DFT results

compound, system, functional, remark, result
otherwise H-saturated Si(110) surface, "band of the antisymmetric Ge-H stretch of GeH3 bonded to Si (one mode per cell) at the reacting site after the step GeH4(g) → GeH3* + H* (at two bonded surface atoms (bare Si and bare Si)), simulation cell of 1.3 nm²", DFT (PBEsol), the product may have lower forms, average bond length for the stretching mode 1.539 Å
amorphous SiO2 with 4.1 OH per nm², "band of the O-H stretch of OH bonded to Si (2 modes per cell) at the reacting site before the step O-H* + SiH3(NiPr2) → O-SiH3* + HNiPr2, 1.5 nm² cell", r2SCAN+rVV10, "one small patch, and a learned potential made the glass", average bond length for the stretching mode 0.960 Å; Cartesian interatomic force constant along the bond 50.7 eV/Å²